Simulation summary

Calculations on an added O atom (bonded to 4 Ta at 2.02 to 2.05 Å; 3.3 Å into the electrode from the electrode's outer plane) at interstitial O (3.3 Å into the electrode from the electrode's outer plane) in a stack of TaN(001)/amorphous Al$_2$O$_3$/TaN(001) with an excess of 4.8 O atoms nm⁻² with r²SCAN ΔSCF (remark: atoms' shifts narrowly missed their lab check; one small model of the interface; the stack has a lower, rebuilt form; includes a wider rearrangement of the stack; the shift's zero is unsure by a few tenths of an eV; includes this model's interface dipole) yield an O 1s XPS peak shift toward higher binding energy relative to the mean line of defect-free a-Al$_2$O$_3$ at 3–5.5 Å from the metal of -0.79 eV.